Computed values

SrNiCuAu (Pc), 2 + 2 superlattice by MVS => calculated energy gap 0.0 eV
MgY3Al2 (P4/mmm) by r2SCAN => a-axis length 3.651 angstrom, unit-cell edge length c 11.11 angstrom, density 3.868 g/cm^3, average nearest-neighbor distance 3.149 angstrom, average nearest-neighbor distance around Mg (CN = 14) 3.436 angstrom
cubic Zr4C (Pm-3m) by LDA => calculated energy gap 0.0 eV
tetragonal VZnGa2 (I-4m2) by vdW-DF (remark: doubtful: it includes the strain energy of another functional's geometry) => ΔE_f 0.0 eV atom⁻¹
orthorhombic Pt2Rh2CuAl3 (Pmm2), periodic 2/2 multilayer by MACE-MPA-0 (machine-learned potential) => ΔE_f -0.9 eV atom⁻¹
orthorhombic Ag6InSn (Cmmm), periodic 1/1 multilayer by PET-OMat-S (machine-learned potential) => ΔE_f 0.0 eV atom⁻¹
tetragonal ordered PtPdSi0.5Ge0.5 (P4mm), periodic 1/1 multilayer by LDA => density of states N(E) averaged over approximately E_F ± 0.4 eV 0.208 states/eV per atom
orthorhombic ScHf2As (Cmcm) by HSE06 => ΔE_f -0.7 eV atom⁻¹
orthorhombic Ba2LiCuAs2 (Amm2), periodic 2/2 multilayer by LDA (remark: doubtful: it includes the strain energy of another functional's geometry) => ΔE_f -0.8 eV atom⁻¹
orthorhombic Ba2MgCu3Sb2P2 (Pmm2), periodic 1/1 multilayer by TASK => density of states N(E) averaged over approximately E_F ± 0.4 eV 0.142 states/eV per atom
trigonal LiYbAg2P2 (P-3m1) by HSE06 => ΔE_f -0.5 eV atom⁻¹
monoclinic LaYTa2O8 (P2/c), periodic 2/2 multilayer by HSE06 => calculated energy gap 5.6 eV
Co8N (Fm-3m) by SOGGA (remark: doubtful: it includes the strain energy of another functional's geometry) => ΔE_f 0.0 eV atom⁻¹
trigonal BaGe2 (P-3m1) by SevenNet-l3i5 (machine-learned potential) => ΔE_f -0.5 eV atom⁻¹
monoclinic ordered Ba0.5Sr0.5O4 (P2/m), periodic 1/1 multilayer by LDA => density of states N(E) averaged over approximately E_F ± 0.4 eV 1.093 states/eV per atom
SrNiRuSiGe (P-4m2), 2 + 2 superlattice by PBEsol => volume per atom 17 Å3/atom